low-density non-crystalline InGaZnO<sub>4</sub> (mass density 5.24 g/cm³), Zn atom (bonded to 5 O; to 4 O without the defect; 3.48 Å from the defect) at an O vacancy (charge +2; the missing O was bonded to 1 Ga and 2 Zn; nearest metals Zn at 2.1 Å, Zn at 3.1 Å, Zn at 3.3 Å, Zn at 3.4 Å and In at 3.4 Å) by r2SCAN (remark: not checked against measurements; a learned potential made the glass; includes a lasting rearrangement of the glass; without the cell's charged background, about 0.2 eV higher per unit of positive charge; with the core hole its sign may differ) → Zn 1s XPS binding energy shift (initial-state approximation) referenced to the mean of all Zn sites in the defect-free film 0.26 eV, initial-state chemical shift of the Zn 1s XPS binding energy from the same atom's defect-free value -0.26 eV
amorphous In-Zn-O with In:Zn = 1:1, Zn atom (bonded to 3 O; to 4 O without the defect; 1.75 Å from the defect) at an O vacancy (charge 0; the missing O was bonded to 2 In and 1 Zn; nearest metals In at 1.7 Å, Zn at 1.7 Å, In at 1.8 Å, Zn at 3.4 Å and Zn at 3.5 Å) by r2SCAN (remark: not checked against measurements; a learned potential made the glass; with the core hole its sign may differ) → Zn 1s XPS binding energy shift (initial-state approximation) referenced to the mean of all Zn sites in the defect-free film 0.67 eV, initial-state chemical shift of the Zn 1s XPS binding energy from the same atom's defect-free value 1.06 eV
amorphous mixed oxide of indium, gallium and zinc in the atomic proportions 1:1:2, Zn atom (bonded to 4 O; 3.86 Å from the defect) at an O vacancy holding one H (charge +1; as H on metal; the missing O was bonded to 1 In and 2 Zn; nearest metals Zn at 1.8 Å, Zn at 1.9 Å, In at 2.8 Å, Zn at 2.8 Å and Zn at 3.3 Å) by r2SCAN (remark: not checked against measurements; a learned potential made the glass; without the cell's charged background, about 0.2 eV higher per unit of positive charge; with the core hole its sign may differ) → Zn 1s XPS binding energy shift (initial-state approximation) referenced to the mean of all Zn sites in the defect-free film 0.29 eV, initial-state chemical shift of the Zn 1s XPS binding energy from the same atom's defect-free value 0.10 eV
amorphous mixed oxide of indium, gallium and zinc in the atomic proportions 1:1:4, Zn atom (bonded to 4 O; 3.37 Å from the defect) at interstitial H (charge -1; as H on metal; nearest metals Zn at 1.6 Å, Zn at 2.0 Å, Zn at 2.5 Å, Zn at 2.7 Å and Zn at 3.1 Å) by r2SCAN (remark: not checked against measurements; a learned potential made the glass; usually not the lowest form at this charge; without the cell's charged background, about 0.2 eV higher per unit of positive charge; with the core hole its sign may differ) → Zn 1s XPS binding energy shift (initial-state approximation) referenced to the mean of all Zn sites in the defect-free film -0.42 eV, initial-state chemical shift of the Zn 1s XPS binding energy from the same atom's defect-free value -0.24 eV
amorphous mixed oxide of indium, gallium and zinc in the atomic proportions 1:4:1, Zn atom (bonded to 5 O; to 4 O without the defect; 3.70 Å from the defect) at an O vacancy holding one H (charge -1; as H on metal; the missing O was bonded to 3 Ga; nearest metals Ga at 1.8 Å, Ga at 2.0 Å, Ga at 2.3 Å, In at 2.8 Å and Ga at 2.9 Å) by r2SCAN (remark: not checked against measurements; a learned potential made the glass; metals trap two of the electrons, and in HSE06 such forms are almost never as stable as charge +1; includes a lasting rearrangement of the glass; without the cell's charged background, about 0.2 eV higher per unit of positive charge; with the core hole its sign may differ) → Zn 1s XPS binding energy shift (initial-state approximation) referenced to the mean of all Zn sites in the defect-free film 0.03 eV, initial-state chemical shift of the Zn 1s XPS binding energy from the same atom's defect-free value -0.21 eV
amorphous mixed oxide of indium, gallium and zinc in the atomic proportions 2:1:1, Zn atom (bonded to 4 O; 3.89 Å from the defect) at an O vacancy (charge +2; the missing O was bonded to 3 In and 1 Zn; nearest metals In at 2.1 Å, In at 2.4 Å, Zn at 2.5 Å, In at 2.8 Å and Zn at 3.1 Å) by r2SCAN (remark: not checked against measurements; a learned potential made the glass; includes a lasting rearrangement of the glass; without the cell's charged background, about 0.2 eV higher per unit of positive charge; with the core hole its sign may differ) → Zn 1s XPS binding energy shift (initial-state approximation) referenced to the mean of all Zn sites in the defect-free film -0.19 eV, initial-state chemical shift of the Zn 1s XPS binding energy from the same atom's defect-free value 0.11 eV
amorphous mixed oxide of indium, gallium and zinc in the atomic proportions 5:1:6, Zn atom (bonded to 3 O; to 4 O without the defect; 3.45 Å from the defect) at an O vacancy holding one H (charge +1; as H on metal; the missing O was bonded to 1 In, 1 Ga and 2 Zn; nearest metals Zn at 1.9 Å, In at 2.0 Å, Ga at 2.9 Å, Zn at 3.5 Å and Zn at 3.6 Å) by r2SCAN (remark: not checked against measurements; a learned potential made the glass; includes a lasting rearrangement of the glass; without the cell's charged background, about 0.2 eV higher per unit of positive charge; with the core hole its sign may differ) → Zn 1s XPS binding energy shift (initial-state approximation) referenced to the mean of all Zn sites in the defect-free film 1.46 eV, initial-state chemical shift of the Zn 1s XPS binding energy from the same atom's defect-free value 1.13 eV
amorphous mixed oxide of indium, gallium and zinc in the atomic proportions 4:2:3, Zn atom (bonded to 4 O; 2.83 Å from the defect) at an O vacancy holding one H (charge +1; as H on metal; the missing O was bonded to 3 In; nearest metals In at 2.0 Å, In at 2.5 Å, Zn at 2.8 Å, In at 2.9 Å and In at 3.3 Å) by r2SCAN (remark: not checked against measurements; a learned potential made the glass; without the cell's charged background, about 0.2 eV higher per unit of positive charge; with the core hole its sign may differ) → Zn 1s XPS binding energy shift (initial-state approximation) referenced to the mean of all Zn sites in the defect-free film -0.01 eV, initial-state chemical shift of the Zn 1s XPS binding energy from the same atom's defect-free value 0.10 eV